compound	space group	system	theory	remark	result
rhombohedral Ca2TiGeO6	R3	-	PBEsol+U	doubtful	hole mass (harmonic mean over directions) 2.634 m_e
trigonal LiTiSe2	P-3m1	using the LiTiS2 cell parameters	PBEsol	-	resistivity times mean free path, ρλ (in the basal plane) 11.60 10⁻¹⁶ Ω m²; resistivity times mean free path, ρλ (along c) 24.27 10⁻¹⁶ Ω m²